At the r2SCAN+U level, Li4Fe3CrO8 (Pmma) shows a magnetic moment of 0.75 μB per atom.
At the r2SCAN+rVV10 level, Cs2Cu2SnS4 (Ibam) shows a theoretical least direct gap of 1.50 eV.
At the r2SCAN level, ScAu2Ga (Cmcm) shows a bulk modulus of 116 GPa.
At the rev-vdW-DF2 level, NbO2(NO3) (P-1) shows a volume of 12.8 Å³ per atom.
At the r2SCAN+rVV10 level, LaCu3 (Pmma) shows a bulk modulus of 84 GPa.
According to r2SCAN+U, FeIn2SnO6 (Ibca) has a shear modulus of 67 GPa and a Young's modulus of 178 GPa.
At the HSE06 level, barium trimolybdate (BaMo3O10) (P21/c) shows a magnetic moment of 0.00 μB per atom.
According to r2SCAN, LaDy5Al6O18 (Pmc21) has a bulk modulus of 208 GPa.
At the r2SCAN level, the (0 0 1) facet of ordered Hf0.5Zr0.5O2 (P-4m2) shows a surface energy of 1.39 J/m².
At the r2SCAN level, the (102) surface of TmNiC2 (Amm2) (no spin) shows a surface energy of 1.78 J/m².
According to HSE06, RbLi5Nb6O12 (P-3) has a theoretical band gap of 1.44 eV.
According to evGW0 from r2SCAN, SrB5C2N2H3 (Cmc21) has a least direct gap by evGW0 of 3.15 eV.
According to r2SCAN+U, MoO(AsO4) (Cc) has a density of 4.22 g/cm³ and an energy above competing phases of 21 meV/atom.
At the r2SCAN level, the (10-13) facet of WRu3 (P63/mmc) shows a work function of 4.47 eV.
According to HSE06, Ba11BiCu6W6O36 (P1) has a density of 7.69 g/cm³ and an energy above competing phases of 38 meV/atom.
At the PBEsol level, ScZr3Si4Te4 (P4mm) shows a bulk modulus of 90 GPa.
At the r2SCAN level, the (100) surface of Rb4Li4Cu2Ga2Se5S3 (C2) shows a surface energy of 0.50 J/m².
According to r2SCAN, the (1 1 1) facet of TlCaN (P4/nmm) has a surface energy of 0.46 J/m².
At the r2SCAN level, Ag7Se2S2 (Cm) shows a formation energy of -0.09 eV per atom.
At the HSE06 level, LuPaO4 (P4/mmm) shows a formation energy of -3.84 eV per atom.
According to r2SCAN, ordered TlGaSe1.5S0.5 (Aea2) has a bulk modulus of 21 GPa.
At the r2SCAN level, tellurium(VI) oxide (TeO3) (Im-3) shows a magnetic moment of 0.00 μB per atom.
At the r2SCAN level, Y26Ni4Co9PdSi13I25 (R3) shows a bulk modulus of 22 GPa.
At the r2SCAN+rVV10 level, MgAl2TeSe3 (Cm) shows a volume of 26.6 Å³ per atom.
At the r2SCAN+rVV10 level, Rb2CuAlAs2 (Ibam) shows a formation energy of -0.51 eV per atom.
At the PBEsol level, Y6Zr21C26 (Fm-3m) (remark: the magnetic order is undecided) shows a largest atomic moment of 0.02 μB, a magnetisation of 0.01 T and a size of the spin polarisation at Fermi level of 15 %.
At the RPBE level, the (2 0 -1) facet of iron thiochromite (FeCr2S4) (C2/m) shows an adsorption energy of H by RPBE of 0.20 eV.
At the HSE06, as a correction to r2SCAN+rVV10 level, the (0001) facet of RbKBi(BO3)(CO3) (R-3m) (against: Si) shows an ionisation energy by HSE06 of 4.45 eV and an electron affinity by HSE06 of -0.22 eV.
At the r2SCAN+rVV10 level, MgAl2Te2S2 (P-3m1) shows a density of 3.62 g/cm³, an energy above competing phases of 9 meV/atom and a cohesive energy of 3.97 eV/atom.
According to r2SCAN+rVV10, ZrNb2S7 (P21/m) has a shear modulus of 23 GPa and a Young's modulus of 58 GPa.
According to PBEsol, Cu3Ta7O19 (P63/m) has a density of 8.66 g/cm³ and an energy above competing phases of 17 meV/atom.
At the r2SCAN level, the (0 0 1) facet of BaAc4NiS4 (Pmmn) (spin-paired calculation) shows a work function of 2.37 eV.